rVV10 gives the (0001) surface of NbRu3 (space group P63/mmc) (6.5 Å film) (remark: doubtful: it includes the strain energy of another functional's geometry) a surface energy γ of 2.49 J/m².
SevenNet-0 (machine-learned potential) predicts that a (010)-oriented surface of monoclinic PbCuF4 (space group C2/m, No. 12) (11.5 Å slab) (remark: doubtful: the cells may differ in a second way, such as a distortion that only some of them made, so their differences needn't come from the stated change) has a surface energy γ of 0.27 J/m².